Calculated properties

Calculations on C12H15N3S in P-1 with HSE yield a computed energy gap of 3.83 eV.